Computed values

Pb₂ZnO₂Br₂ (space group No. 12) was studied in r²SCAN+rVV10, where its CBM effective mass equals 0.44 m_e.
C₃H₁₀NO₃P (space group No. 4) was studied in r²SCAN+rVV10, where its CBM effective mass equals 1.20 m_e.
Ba3NpO6 (space group C2/m) was studied in DFT-r2SCAN, where its CBM effective mass equals 24.00 m_e.
K2Cu2ThS4 (space group C2/m) was studied in DFT-r2SCAN, where its CBM effective mass equals 1.00 m_e.
Within DFT-r2SCAN, CaAl₂Si₆O₁₆ (space group No. 1) is found to have a CBM effective mass of 0.58 m_e.
Within r²SCAN+U, SrCoF₄ (space group No. 140) is found to have a CBM effective mass of 2.60 m_e.
strontium metavanadate (SrV₂O₆) (space group No. 21) was studied in DFT-r2SCAN, where its CBM effective mass equals 4.10 m_e.
Ba₃TiTa₄O₁₅ (space group No. 7) was studied in DFT-r2SCAN, where its CBM effective mass equals 0.91 m_e.